DFT results

* orthorhombic NiGe(101) deposited on cubic Fe(111): r2SCAN+rVV10 ideal work of separation (W_sep) 4.00 J m⁻², closest atomic contact across the interface 2.34 angstrom, contact potential across the interface 0.865 eV
* zinc-blende ZnTe(111)A deposited on trigonal SrMg2As2(0001), coincidence cell 4: r2SCAN+rVV10 ideal work of separation (W_sep) 0.945 J m⁻², closest atomic contact across the interface 2.60 angstrom, interfacial dipole 0.715 eV
* Im-3m Na(110) on F-43m NiMnSb(110): r2SCAN+rVV10 ideal work of separation (W_sep) 1.35 J m⁻², closest atomic contact across the interface 3.07 angstrom, contact potential across the interface -1.55 eV
* MgCl2 on WSTe: r2SCAN+rVV10 with HSE06 band edges conduction band offset ΔE_c (positive if lower in the bottom layer) 1.12 eV
* tetragonal Mo2B(101) deposited on cubic LuMg(100): r2SCAN+rVV10 ideal work of separation (W_sep) 4.01 J m⁻², closest atomic contact across the interface 2.40 angstrom, contact potential across the interface 0.842 eV
* monoclinic TaAs2(100) deposited on InSe(0001) (P-6m2): r2SCAN+rVV10 closest atomic contact across the interface 2.87 angstrom, interfacial dipole 0.599 eV
* hexagonal GaN(10-10)/tetragonal HfO2(101) heterostructure, coincidence cell 2: r2SCAN+rVV10 with HSE06 band edges valence band offset ΔE_v (positive if lower in the substrate) 1.93 eV, conduction band offset ΔE_c (positive if lower in the substrate) -1.18 eV; vs measured: the interface of GaN with HfO2: valence band offset = 0.3 eV (in size), conduction band offset = 2.5 eV (HfO2's edge is the higher, plasma oxidation of Hf, XPS)
* 1L-PtSeS/1L-SnSb2Te4: r2SCAN+rVV10 with HSE06 band edges conduction band offset ΔE_c (positive if lower in the bottom layer) 0.163 eV
* a-Zn0.6Ba0.4O on top of GaN: dielectric-dependent PBE0 (remark: a learned potential made the glass) computed insulator bandgap E_g 4.00 eV
* Pm-3m CsBr(110) on P-3m1 Mg3Sb2(10-11): r2SCAN+rVV10 ideal work of separation (W_sep) 0.358 J m⁻², closest atomic contact across the interface 2.61 angstrom, interfacial dipole -0.802 eV
* SrAl2S4 [Cccm]: r2SCAN+rVV10 volumetric mass density 2.75 g/cm3, decomposition energy (negative if stable) 10 meV per atom, E_coh 4.80 eV per atom
* cubic CoSi(100)/cubic InP(100) contact, coincidence cell 2: r2SCAN+rVV10 with HSE06 band edges (remark: this method failed a lab check: a barrier's change between two metals on one substrate) E_c − E_F at the interface 0.307 eV, E_F − E_v at the interface 1.07 eV
* 1L-arsenene/1L-PtO2: r2SCAN+rVV10 interlayer adhesion energy 15.4 meV Å⁻², vertical distance between the layers 3.03 angstrom
* monazite-type LaPO4(010) with an Ir(001) overlayer: r2SCAN+rVV10 interface distance d_int 2.04 angstrom
* Pd(111)–PdSe2 monolayer interface: r2SCAN+rVV10 with HSE06 band edges (remark: this method failed a lab check: a barrier's change between two contacts, against spectra) E_c − E_F at the interface 1.01 eV, E_F − E_v at the interface 1.23 eV
* Ir(100)–Bi2Te3 monolayer interface: r2SCAN+rVV10 (remark: the sheet didn't stay whole) unrelaxed work of separation W_sep 3.95 J m⁻², vertical distance between the monolayer and the surface 2.12 angstrom, contact work function 5.75 eV, vacuum level shift on adding the 2D layer -0.895 eV